MoFe6Al5 [Immm]; DFT-r2SCAN; magnetization M: 0.0 μB/atom
monoclinic RhOF [P2₁]; DFT-r2SCAN; m* of holes at 5° from the normal to (001): 1.4 m0; hole effective mass along the b axis: 3.8 m0; valence-band hole effective mass at an angle of 5° to a: 6.2 m0
orthorhombic Rb₂CuNiO₄ [Fdd2]; r²SCAN+U; mean Bader atomic volume of rubidium: 30.0 Å^3; mean Bader atomic volume of copper: 10.4 Å^3; mean Bader atomic volume of nickel: 13.8 Å^3; mean Bader atomic volume of oxygen: 18.1 Å^3
cubic AgV₄Te₈ [F-43m]; r²SCAN+rVV10; DOS(EF) (with SOC): 0.26 per eV per atom
monoclinic La₃PdGe₃ [C2/m]; DFT-r2SCAN; density of states at the Fermi level: 0.31 per eV per atom
orthorhombic WF₆ [Pnma]; r²SCAN+rVV10; modulus of rigidity: 10.0 GPa; E-modulus: 24.6 GPa; Poisson's ratio: 0.23; crystal density: 5.23 g cm⁻³; B: 15.1 GPa; A^U: 0.19; vs measured: density 4.56 g/cm³ (orthorhombic)
tetragonal CsLiS [P4/nmm]; r²SCAN+rVV10; linear pressure coefficient of Eg: -103 meV/GPa; theoretical volumetric deformation potential of the energy gap: 2.67 eV; theoretical change in the smallest direct energy gap per unit volumetric strain: 2.67 eV; B: 26.0 GPa
orthorhombic FeScO₃ [Pnma]; DFT-HSE06; theoretical direct band gap: 3.58 eV
rhombohedral K₃Tl₃CaBr₈ [R-3m]; r²SCAN+rVV10; E_above_hull: 30 meV per atom; atomization energy per atom: 3.21 eV atom⁻¹; crystal density: 4.19 g cm⁻³; energy of formation including the spin-orbit interaction: -1.578 eV atom⁻¹
monoclinic Ca₂MgSn₃Te₆ [C2/m]; r²SCAN+rVV10; elastic constant C44: 45.0 GPa; elastic constant C55: 20.7 GPa; elastic constant C66: 17.4 GPa; elastic constant C15: 11.9 GPa; elastic constant C25: -5.9 GPa; elastic constant C35: -6.1 GPa
orthorhombic LiBiO₂ [Ibam]; GW (G0W0@r²SCAN); theoretical direct band gap: 3.74 eV; Z factor at the valence band edge: 0.76; quasiparticle weight at the conduction band minimum: 0.81; theoretical band gap with SOC: 3.55 eV; theoretical minimum direct band gap with spin-orbit coupling: 3.57 eV
hexagonal SmNiZn [P-62m]; DFT-r2SCAN; volume-normalized absorption cross section of a small nanosphere in water (400–700 nm): 16 μm²/μm³; volume-normalized absorption cross section of a small nanosphere in water (700–1350 nm): 5.3 μm²/μm³
tetragonal CaYCu₄Si₄ [P4/mmm]; DFT-r2SCAN; 450 nm reflectance: 42 %; 550 nm reflectance: 46 %; 633 nm reflectance: 46 %; 650 nm reflectance: 47 %
Y3Al5S12 [Ia-3d]; r²SCAN + spin-orbit coupling; magnitude of the valence-band spin splitting: 0.00 meV; linear-in-k valence-band spin-splitting parameter: 0.00 eV Å; energy separation of the spin-split conduction bands: 0.00 meV; k-linear conduction-band spin-splitting coefficient: 0.00 eV Å
monoclinic NdMo₂SbO₉ [C2/c]; DFT-r2SCAN; occupation n_5p per Sb atom: 1.5; centroid of the occupied Sb 5p PDOS (E_VBM = 0): -3.11 eV; occupation n_2p per O atom: 4.8; centroid of the occupied O 2p PDOS (E_VBM = 0): -2.55 eV
Ba3Rh4Ge16 [I4/mmm]; DFT-r2SCAN; unscreened plasma frequency: 3.07 eV; r.m.s. Fermi speed: 3.98 ×10⁵ m/s; product of electrical resistivity ρ and carrier mean free path λ: 22.3 ×10⁻¹⁶ Ω m²; lowest plasma frequency ωp: 2.47 eV; largest principal plasma frequency: 3.34 eV; ρ0λ along the best axis: 19.1 ×10⁻¹⁶ Ω m²